orthorhombic CdSbP in I212121 / HSE06+D3 / V/N: 25 Å3/atom
orthorhombic HfGeS3 (0 0 1) in Pnma / r²SCAN+rVV10 / VBM depth below vacuum: 5.9 eV
tetragonal Ga2GeS in I-42d / HSE06 / V/N: 22 Å3/atom
2H-WSe2 in P63/mmc / r²SCAN+rVV10 / bulk modulus: 52 GPa; vs expt.: bulk modulus = 72 GPa
MgScAlO4 in R3m / r²SCAN / electronic dielectric permittivity ε_el (r2SCAN meta-GGA): 3.41
CaScPd2 in P4/mmm / r²SCAN / volumetric mass density: 6.27 g cm⁻³ / energy above the convex hull of competing phases: -7 meV atom⁻¹ / atomization energy per atom: 4.39 eV/atom / electronic DOS g(E_F): 0.53 per eV per atom
tetragonal Mg3Ni4Si4N3 in I4/mmm / r²SCAN / formation energy per atom: -0.6 eV/atom
rhombohedral calcium carbodiimide in R-3m / r²SCAN / depth of the in-gap state of the self-trapped hole: 0.86 eV / hole self-trapping energy: 0.166 eV
NiSi3P4 in I-42m, (001) surface / the study of adsorption in HSE06+D4 (starting from r²SCAN's structures) / adsorption energy E_ads of CO calculated using HSE06 with the D4 dispersion correction: -1.23 eV
Ba6YCr(BO3)6 in R-3 / HSE06 / calculated E_g: 5.3 eV
rhombohedral Pd2Te3 (0001) in R-3m / RPBE / DFT-RPBE OH adsorption energy: 0.96 eV / DFT-RPBE OOH adsorption energy: 4.20 eV / DFT-RPBE adsorption energy of OH relative to that of OOH: -3.235 eV
AlB2-type MgB2 in P6/mmm / r²SCAN+rVV10 / net spin moment: 0.0 μB/atom
rhombohedral TaV15Si8O56 in R3 / r²SCAN / bulk modulus: 66 GPa
orthorhombic Mn2Co3Al (1 3 1) in Cmmm / r²SCAN / WF: 4.6 eV
orthorhombic AgCd2InS4 in Pmn21 / HSE06 / calculated lowest direct bandgap: 1.89 eV / volumetric mass density: 4.75 g cm⁻³ / energy above the convex hull of competing phases: 0 meV atom⁻¹
rhombohedral NaY18Cu5Si6S42 in R3 / r²SCANh / calculated E_g: 2.8 eV